DFT-PBEsol gives Hg3S2Se [P3m1, trigonal] (at the lattice parameters of Cd3S2Se) a ⟨d_NN⟩ of 2.541 Å and an average Hg-site bond length (4 nearest neighbors) of 2.564 Å.

DFT (LDA) gives Mn2LaNaO6 [P4/mmm, tetragonal] (non-spin-polarized) an electronic DOS in a window of about ±0.2 eV centered on the Fermi energy of 0.761 states/eV per atom.

DFT-PBEsol predicts that BaCdAsF [P4/nmm] (+3% uniaxial strain along [001]) has an electron band mass of 0.25 m_0.

DFT (LDA) predicts that ordered Sc0.5Ga0.5N [P3m1, trigonal] ((11-20) biaxial strain, ε = +3%) has an E(ε) − E(0) of 17.93 meV atom⁻¹ and a half-trace of the in-plane stress tensor (compression negative) of 7.772 GPa.

SevenNet-l3i5 (machine-learned potential) gives HfTi2C3 [C2/m] an arithmetic mean of the Voigt and Reuss shear moduli of 172.6 GPa and a modulus of elasticity (Hill average) of 416.7 GPa.

DFT (LDA) gives ordered Ge0.9Si0.1 [R3m, rhombohedral] (uniaxially strained by +1% along [11-20]) an E(ε) − E(0) of 0.902 meV atom⁻¹ and a stress along the uniaxial loading direction (positive for tension) of 1.336 GPa.

revPBE predicts that ordered CdS0.5Se0.5 [P4/mmm, tetragonal] (initialized in orthorhombic Pmm2) (remark: doubtful) has an electronic DOS in a window of about ±0.2 eV centered on the Fermi energy of 0.084 states/eV per atom.

MACE-MPA-0 (machine-learned potential) gives SbNiO3 [R3, rhombohedral] a bulk modulus B of 150 GPa.